Simulation summary

half-Heusler NbIrGe (space group F4̄3m, No. 216) by M06 -> computed band gap 1.96 eV
Ag4SnTe4 (space group I-42m) by r2SCAN -> mass per unit volume 6.450 g/cm3, mean distance to the closest neighbouring atom 2.814 Å, unit-cell parameter a 6.375 Å, lattice constant c 13.44 Å, mean bond length between the Sn site and its 4 nearest neighbours 2.972 Å
Ba₃NiO₄ (space group R3̄c, No. 167), [0001] axis strained uniaxially by +1% by PBEsol -> magnetic moment 0.25 μ_B/atom
TaNi₂Mo₈ (space group C2/m, No. 12) by PBEsol -> elastic-constant Debye temperature TD 372.2 K